Formula; Space group; Method; Remark; Total magnetic moment per atom [μB/atom]
orthorhombic Al4GeAs4O18; Cmm2, no. 35; DFT (r2SCAN); -; 0.00
trigonal Ti2Ta2Hg2C3; P-3m1, no. 164; r²SCAN+rVV10; -; 0.00
tetragonal Ce3Ni4Si4; I4/mmm, no. 139; DFT (r2SCAN); -; 0.22
ThTe2; Pnma; r²SCAN+rVV10; -; 0.00
orthorhombic YRhSi; Pnma, no. 62; r²SCAN+rVV10; -; 0.00
Tl7Sm6SnSe14; R-3; r²SCAN+rVV10; 4f moments left out; 0.00
MgAl2O4 spinel; -; DFT (r2SCAN); -; 0.00
tetragonal CsN3; I4/mcm; r²SCAN+rVV10; -; 0.00
trigonal TiS2; P-3m1, no. 164; DFT-PBE; -; 0.00
Pb3ZnGe5O14; P321; DFT-PBEsol; -; 0.00
trigonal NiThTe; P-3m1, no. 164; r²SCAN+rVV10; -; 0.00
hexagonal LaAcAl6; P-6m2, no. 187; DFT (r2SCAN); -; 0.00
monoclinic Cs3Gd(PO4)2; P2_1, no. 4; DFT (r2SCAN); the magnetic order is undecided; 0.50
monoclinic LaTaO2F4; P2_1/m, no. 11; r²SCAN+rVV10; -; 0.00
Tl3SbO3; P-3m1; r²SCAN+rVV10; -; 0.00
orthorhombic RaZnOTe; Cmcm, no. 63; DFT (r2SCAN); -; 0.00
rhombohedral Tl3SbS3; R3m, no. 160; r²SCAN+rVV10; -; 0.00
rhombohedral Na2Cd3Cl8; R-3m, no. 166; r²SCAN+rVV10; -; 0.00
Ba3ScTe2Se3; P63/mcm; r²SCAN+rVV10; -; 0.00
trigonal Li2PtF6; P312, no. 149; DFT (r2SCAN); -; 0.00
α-UO3; P-3m1, no. 164; DFT (r2SCAN); -; 0.00
Yb2SbH; P4/nmm; r²SCAN+rVV10; -; 0.00
orthorhombic CsKS3; Cmc2_1, no. 36; r²SCAN+rVV10; -; 0.00
monoclinic Sr2Mg(BO3)2; C2/m, no. 12; DFT (r2SCAN); -; 0.00